First-principles data

| Compound | Case | Functional | Remark | Average anion displacement relative to the cations [Å] | Anion effective charge Z_eff averaged over its displacement [e] |
|---|---|---|---|---|---|
| wurtzite Al0.67Sc0.33N with Lu on 16.7% of the cation sites | stress-free, one quasi-random Al24Sc16Lu8N48 cell, uniform polarization reversal through the layered hexagonal structure | r2SCAN+rVV10 | - | 0.893 | -3.09 |
| La-doped wurtzite Al0.67Sc0.33N with La on 4.17% of cation sites | stress-free, one quasi-random Al30Sc16La2N48 cell, uniform polarization reversal through the layered hexagonal structure | r2SCAN+rVV10 | - | 1.059 | -3.01 |
| HfO2 (polar orthorhombic Pca2₁) doped with Mg on 3.12% of the cation sublattice and charge-balanced by vacancies on 1.56% of O sites | (001) film at -2% biaxial strain, one quasi-random Hf31MgO63 cell, uniform polarization reversal with the polar and spacer layers swapping roles | r2SCAN+rVV10 | - | 0.576 | -2.02 |
| polar orthorhombic (Pca21) Hf0.5Zr0.5O2 with Gd on 6.25% of the cation sites and compensating vacancies on 1.56% of the O sites | (111) film at +1% biaxial strain, one quasi-random Hf15Zr15Gd2O63 cell, uniform polarization reversal with oxygen crossing the cation planes, through Pbcm | r2SCAN+rVV10 | - | 0.725 | -2.02 |
| wurtzite AlN with Ca on 8.33% of the cation sites and Si on 8.33% of the cation sites | (0001) film at -1% biaxial strain, one quasi-random Al40Ca4Si4N48 cell, uniform polarization reversal through the layered hexagonal structure | r2SCAN+rVV10 | - | 1.231 | -2.96 |
| polar orthorhombic (Pca21) HfO2 with La on 6.25% of the cation sites and Ta on 6.25% of the cation sites | stress-free, one quasi-random Hf28La2Ta2O64 cell, uniform polarization reversal through the tetragonal structure | r2SCAN+rVV10 | - | 0.563 | -1.95 |
| wurtzite Al0.75Sc0.25N with Lu on 4.17% of the cation sites | stress-free, one quasi-random Al34Sc12Lu2N48 cell, uniform polarization reversal through the layered hexagonal structure | r2SCAN+rVV10 | - | 1.085 | -3.00 |
| Hf0.5Zr0.5O2 in space group Pca2₁ (No. 29) | (111) film at +3% biaxial strain, one quasi-random Hf16Zr16O64 cell, uniform polarization reversal through the tetragonal structure | r2SCAN+rVV10 | the tetragonal structure is no minimum here, so the path may pass by others | 0.487 | -1.93 |